First-principles data

ScZr3N (Pm-3m, #221) by r2SCAN meta-GGA (remark: metallic, and in good metals electrons carry most of the heat) -> K/G 2.00, longitudinal acoustic velocity 6.06 km s⁻¹, transverse speed of sound 3.32 km s⁻¹, vm 3.70 km s⁻¹, T_Debye 413 K, amorphous limit of the lattice thermal conductivity 0.99 W m-1 K-1